{"formula": "AlB2-type HfB2", "sg": "P6/mmm", "xc": "DFT-r2SCAN", "D(E) averaged from about 0.4 eV below to about 0.4 eV above E_F [states/eV per atom]": 0.091, "free-carrier plasma energy averaged over all directions [eV]": 4.774, "unscreened plasma energy in the basal plane [eV]": 4.841, "c-axis Drude plasma frequency [eV]": 4.637, "mean ρ_0 × λ over crystal directions [10⁻¹⁶ Ω m²]": 22.20, "basal-plane ρλ [10⁻¹⁶ Ω m²]": 21.55}
{"formula": "Ag₃Se₅TeTl₃", "sg": "No. 8", "xc": "r2SCAN+SOC", "D(E) averaged from about 0.4 eV below to about 0.4 eV above E_F [states/eV per atom]": 0.513}
{"formula": "BaCaMo₄O₈", "sg": "No. 38", "xc": "DFT-r2SCAN", "D(E) averaged from about 0.4 eV below to about 0.4 eV above E_F [states/eV per atom]": 0.302}
{"formula": "NiSn", "sg": "No. 194", "xc": "BLYP", "D(E) averaged from about 0.4 eV below to about 0.4 eV above E_F [states/eV per atom]": 0.512}
{"formula": "IrMnTaTl", "sg": "No. 216", "xc": "TM", "D(E) averaged from about 0.4 eV below to about 0.4 eV above E_F [states/eV per atom]": 0.653}
{"formula": "TiMoSi4C6", "sg": "Pmm2", "xc": "DFT-r2SCAN", "D(E) averaged from about 0.4 eV below to about 0.4 eV above E_F [states/eV per atom]": 0.227}
{"formula": "Ta4MoW", "sg": "Cmmm", "xc": "DFT-HSE06", "D(E) averaged from about 0.4 eV below to about 0.4 eV above E_F [states/eV per atom]": 0.770, "frequency of the highest optical mode at Γ in the computed cell [cm-1]": 225.9, "mixing energy relative to Ta₅W and Mo₅W in the Cmmm structure [meV atom⁻¹]": -30.34}
{"formula": "Cd₃LaY₂", "sg": "No. 164", "xc": "DFT-r2SCAN", "D(E) averaged from about 0.4 eV below to about 0.4 eV above E_F [states/eV per atom]": 0.882, "mixing energy relative to LaCd and YCd in the Pm-3m structure [meV atom⁻¹]": 16.9}
{"formula": "Ag2CdSe4", "sg": "I41/a", "xc": "DFT (LDA)", "remark": "doubtful: the cell's symmetry or starting geometry may have kept it from a lower structure", "D(E) averaged from about 0.4 eV below to about 0.4 eV above E_F [states/eV per atom]": 0.375}
{"formula": "C15 ZrCr2", "sg": "Fd-3m", "xc": "mBEEF", "D(E) averaged from about 0.4 eV below to about 0.4 eV above E_F [states/eV per atom]": 0.832}
{"formula": "Pt5Ag4", "sg": "I4/mmm", "xc": "optB88-vdW", "D(E) averaged from about 0.4 eV below to about 0.4 eV above E_F [states/eV per atom]": 0.761}
{"formula": "In₆Sb₃SeTe₂", "sg": "No. 12", "case": "same cell size and shape as Y₆Sb₃Te₂Se", "xc": "DFT-PBEsol", "D(E) averaged from about 0.4 eV below to about 0.4 eV above E_F [states/eV per atom]": 0.379}